BEEF-vdW on rescaled rev-vdW-DF2 geometries predicts that the Al/Ru-terminated (110) face of RuAl with one molybdenum atom substituted at a top-layer aluminum site (remark: the same calculation in rev-vdW-DF2 missed its lab check on pure metals) has a substitution energy of Mo for Al relative to bulk Mo and bulk Al of 1.12 eV and a ΔE_seg (this site minus the equivalent site at 4.2 Å depth) of 0.47 eV.

r²SCAN predicts that In_Ni in a-Ni60Nb40 (averaged over sites) (remark: not checked against measurements; a learned potential made the glass; only 2 sites gave a value) has an energy of substitution with In and Ni chemical potentials taken from the bulk elements of 1.14 eV.

rev-vdW-DF2 predicts that the Si/Ti-terminated (0001) face of Ti5Si3 with one platinum atom substituted at a top-layer silicon site (remark: this method missed its lab check on pure metals) has a substitution energy of Pt for Si relative to bulk Pt and bulk Si of 0.22 eV and a ΔE_seg (this site minus the equivalent site at 5.1 Å depth) of -0.24 eV.

BEEF-vdW on rescaled rev-vdW-DF2 geometries gives Ti in place of one Si atom in the top plane of the Si/Ti-terminated TiSi(210) surface (lattice parameters b < c < a) (remark: the same calculation in rev-vdW-DF2 missed its lab check on pure metals) a substitution energy of Ti for Si relative to bulk Ti and bulk Si of 2.48 eV and a ΔE_seg (this site minus the equivalent site at 5.0 Å depth) of -0.17 eV.

RPBE on r2SCAN geometries predicts that Sb_Ti in a-Ti47N33O20 (averaged over sites) (remark: not checked against measurements; a learned potential made the glass) has an energy of substitution with Sb and Ti chemical potentials taken from the bulk elements of 5.46 eV.

BEEF-vdW on rescaled rev-vdW-DF2 geometries predicts that Zr_Ta in ε-TaN(10-11) (N termination, site depth 0.9 Å) (remark: the same calculation in rev-vdW-DF2 missed its lab check on pure metals) has a substitution energy of Zr for Ta relative to bulk Zr and bulk Ta of -1.06 eV and a ΔE_seg (this site minus the equivalent site at 3.3 Å depth) of -0.47 eV.

rev-vdW-DF2 predicts that the Al/Ni-terminated (110) face of NiAl with one niobium atom substituted at a top-layer aluminum site (remark: this method missed its lab check on pure metals) has a substitution energy of Nb for Al relative to bulk Nb and bulk Al of 1.45 eV and a ΔE_seg (this site minus the equivalent site at 4.2 Å depth) of -0.05 eV.

r2SCAN+rVV10 on rescaled rev-vdW-DF2 geometries predicts that Ni(100) (FM state) with In on one Ni site 3.4 Å deep (remark: the same calculation in rev-vdW-DF2 missed its lab check on pure metals) has a reaction energy for substituting In for Ni, consuming InH3(g) and releasing 3/2 H2(g) and ferromagnetic Ni(s) of -1.67 eV and a ΔE_seg (this site minus the equivalent site at 5.2 Å depth) of -0.01 eV.

r2SCAN+rVV10 on rescaled rev-vdW-DF2 geometries gives Sb substituting for one Si atom at a depth of 2.3 Å in Mo/Si-terminated tetragonal MoSi2(110) (remark: the same calculation in rev-vdW-DF2 missed its lab check on pure metals) a formation energy of substitutional Sb at the Si site relative to SbH3(g) − 3/2 H2(g) and Si(s) of 0.81 eV and a ΔE_seg (this site minus the equivalent site at 4.5 Å depth) of 0.00 eV.

rev-vdW-DF2 predicts that the Co/Si-terminated (110) face of CoSi2 with one germanium atom substituted at a top-layer cobalt site (remark: this method missed its lab check on pure metals) has a Ge-on-Co substitutional formation energy E_form with chemical potentials from the elemental solids (Co ferromagnetic) of 0.46 eV and a ΔE_seg (this site minus the equivalent site at 3.8 Å depth) of -2.01 eV.

r2SCAN+rVV10 on rescaled rev-vdW-DF2 geometries predicts that a single cobalt atom substituted into the ruthenium lattice 3.0 Å beneath the (10-10) face (remark: the same calculation in rev-vdW-DF2 missed its lab check on pure metals; its moment differs between functionals, so its structure may too; a lower magnetic state may have been missed) has a substitution energy relative to bulk Ru and ferromagnetic bulk Co of 0.46 eV.

BEEF-vdW on rescaled rev-vdW-DF2 geometries gives Ir in place of one Al atom 2.2 Å below the Al/Ir-terminated IrAl(110) surface (remark: the same calculation in rev-vdW-DF2 missed its lab check on pure metals) a substitution energy of Ir for Al relative to bulk Ir and bulk Al of 3.43 eV and a ΔE_seg (this site minus the equivalent site at 4.4 Å depth) of -0.49 eV.